r²SCAN run on trigonal B₂F₂O₃Sn (P31m) finished: volume = 11 Å³/atom
r2SCAN+rVV10 run on orthorhombic Ga₁₅In₁₆IrSb₃₂ (Imm2) finished: density = 5.77 g/cm³, energy above competing phases = 58 meV/atom, cohesive energy = 3.05 eV/atom, states at Fermi level = 0.10 per eV per atom
r²SCAN run on (001)-oriented orthorhombic Ba₂O₃Pd surface (Immm) finished: ionization energy = 2.4 eV
r²SCAN run on Gd2OS2 (Pnma) finished: density = 6.35 g/cm³, energy above competing phases = 7 meV/atom, cohesive energy = 6.24 eV/atom
GGA-PBEsol run on (101̄1)-oriented hexagonal zirconium monoxide surface finished: work function = 3.2 eV
GGA-PBEsol run on (011)-oriented orthorhombic CdS₂Y₄ surface (Cmcm) finished: surface energy = 1.1 J/m2
r2SCAN+U run on monoclinic GaMoO₃ (C2/c) finished: shear modulus = 42 GPa, Young's modulus = 116 GPa
r²SCAN run on monoclinic Ge₇N₁₀Sr (Pc) finished: energy of formation = -0.3 eV/atom